1. paramontroseite VO2 [Pnma]: HSE06 hybrid DFT (remark: doubtful) calculated energy band gap 0.83 eV [measured: VO2 (monoclinic): band gap 0.7 eV (semiconducting phase below 68 C)]